Simulation summary

crystal & system & method & remark & initial-state ΔBE(O 1s) vs. the O mean in the defect-free film [eV] & O 1s binding energy shift in the initial-state approximation, relative to the same atom without the defect [eV] \\
\hline
indium gallium oxide (amorphous, 1 In per 5 Ga) & O atom (bonded to 1 In and 2 Ga; 2.96 Å from the defect) at interstitial H (charge -1; as a hydroxyl; nearest metals Ga at 2.3 Å, Ga at 2.8 Å, Ga at 2.8 Å, Ga at 2.8 Å and Ga at 3.2 Å) & r²SCAN & not checked against measurements; a learned potential made the glass; the structure isn't a minimum in HSE06; metals trap two of the electrons, and in HSE06 such forms are almost never as stable as charge +1; without the cell's charged background, about 0.2 eV higher per unit of positive charge; with the core hole its sign may differ & 0.20 & 0.09 \\
a-InGaZnO (In:Ga:Zn = 2:3:1) & O atom (bonded to 2 Ga and 1 Zn; 3.15 Å from the defect) at an O vacancy holding two H (charge 0; as two H on metals; the missing O was bonded to 2 In and 1 Ga; nearest metals Ga at 1.8 Å, In at 2.1 Å, In at 2.5 Å, Ga at 3.0 Å and Zn at 3.0 Å) & r²SCAN & not checked against measurements; a learned potential made the glass; with the core hole its sign may differ & 0.19 & 0.16 \\
a-InGaZnO (In:Ga:Zn = 1:1:4) & O atom (bonded to 1 In and 3 Zn; to 1 In and 2 Zn without the defect; 3.99 Å from the defect) at interstitial H (charge +1; as a hydroxyl; nearest metals Zn at 2.4 Å, Zn at 2.5 Å, Zn at 2.5 Å, Zn at 2.7 Å and In at 3.2 Å) & r²SCAN & not checked against measurements; a learned potential made the glass; without the cell's charged background, about 0.2 eV higher per unit of positive charge; with the core hole its sign may differ & -0.07 & 0.16 \\
indium zinc oxide (amorphous, 5 In per 1 Zn) & O atom (bonded to 4 In; 3.20 Å from the defect) at an O vacancy holding two H (charge +2; as one H on metal and a hydroxyl; the missing O was bonded to 2 In and 1 Zn; nearest metals Zn at 1.9 Å, In at 2.3 Å, In at 2.5 Å, Zn at 2.7 Å and In at 3.4 Å) & r²SCAN & not checked against measurements; a learned potential made the glass; without the cell's charged background, about 0.2 eV higher per unit of positive charge; with the core hole its sign may differ & 0.01 & -0.07 \\